Within MACE-MPA-0 (machine-learned potential), the neutral C interstitial in Tc<sub>2</sub>P<sub>3</sub> (space group C2/m, No. 12) (phosphorus-rich, 30 atoms/cell) is found to have a formation energy of 3.1 eV.

Hf<sub>3</sub>Rh<sub>2</sub>CuGaAl<sub>2</sub> (space group Amm2, No. 38) was studied in r2SCAN+SOC (remark: doubtful: it includes the strain energy of another functional's geometry), where its formation energy equals -0.8 eV per atom.

Within DFT (r2SCAN), a neutral Zn antisite on the Ca site in CaZnSi (space group P6<sub>3</sub>/mmc, No. 194) (cell size N<sub>atoms</sub> = 24) (remark: doubtful: the average over energy may be far from the value at the Fermi level itself, and can even change the other way) is found to have a density of states within about 0.4 eV of the Fermi level of 0.186 states/eV per atom.

Within HISS, a (010)-oriented surface of LaYIrGa (space group Amm2, No. 38) (4.2 Å thick film) (remark: doubtful: it includes the strain energy of another functional's geometry) is found to have a surface energy of 0.8 J/m².

A (10-10)-oriented surface of La<sub>3</sub>Pt<sub>2</sub>NiIn<sub>3</sub> (space group P-62m, No. 189) (19.7 Å thick film) was studied in r2SCAN+rVV10, where its work function equals 2.9 eV.

A neutral Zr antisite on the La site in La<sub>2</sub>ZrPd<sub>9</sub> (space group P4/mmm, No. 123) (24-atom supercell, elemental reference states) was studied in DFT (PBEsol), where its formation energy equals -0.1 eV.

Within r2SCAN+rVV10, Pt on the Co site in CoNi (space group I4<sub>1</sub>/amd, No. 141) (1 out of 16) is found to have a density of states within about 0.4 eV of the Fermi level of 0.834 states/eV per atom, a spin polarisation near the Fermi level of -67.40 %, a net spin moment of the cell of 39.59 μB and a largest spin moment on one atom of 2.004 μB.

A (100)-oriented surface of GaAl<sub>2</sub>As<sub>3</sub> (space group Pmn2<sub>1</sub>, No. 31) (4.0 Å thick film) was studied in TASK, where its ionization potential equals 5.8 eV.

A neutral missing Ag atom in Sc<sub>4</sub>AgCu<sub>2</sub>Zn (space group R-3m, No. 166) (cell size N<sub>atoms</sub> = 32) was studied in r2SCAN+SOC, where its density of states within about 0.4 eV of the Fermi level equals 0.781 states/eV per atom.

Within DFT (r2SCAN), a (010)-oriented surface of antimony selenide (space group P2<sub>1</sub>/m, No. 11) (6.0 Å thick film) is found to have a surface energy of 0.3 J/m².

A (110)-oriented surface of Cr<sub>3</sub>Si<sub>4</sub> (space group I4/mmm, No. 139) (6.4 Å thick film) was studied in mBEEF, where its density of states within about 0.2 eV of the Fermi level equals 0.472 states/eV per atom.

A (010)-oriented surface of V<sub>9</sub>Cu (space group Cmmm, No. 65) (5.9 Å thick film) was studied in DFT (r2SCAN), where its density of states within about 0.2 eV of the Fermi level equals 1.258 states/eV per atom.

ordered Mg<sub>0.4</sub>Cd<sub>0.6</sub>S<sub>0.8</sub>Se<sub>0.2</sub> (space group Imm2, No. 44) was studied in PET-OMat-S (machine-learned potential), where its lowest optical phonon at the zone centre (negative if imaginary) equals 40.07 cm⁻¹.

The (010) surface of CaLa2HfO6 (space group P21/c) (9.0 Å film) was studied in SevenNet-l3i5 (machine-learned potential), where its surface energy equals 0.9 J/m².

A (11-20) surface slab of MoRuGe (~8 Å thick, indexed on the ordered crystal's axes) was studied in DFT (PBEsol), where its density of states within about 0.2 eV of the Fermi level equals 0.893 states/eV per atom.

A neutral missing Se atom in nickel selenide (space group P-3m1, No. 164) (cell size N<sub>atoms</sub> = 36) was studied in DFT (r2SCAN), where its density of states within about 0.4 eV of the Fermi level equals 0.818 states/eV per atom.